Calculations on Ta₂TiVB₄ (P2/m) with PBEsol yield a density of states within about 0.2 eV of the Fermi level of 0.274 states/eV per atom.
With PBE, we obtain for Ge2Bi2Te5 (Cm) (+2% biaxial strain in the (010) plane) a calculated smallest direct gap of 0.445 eV.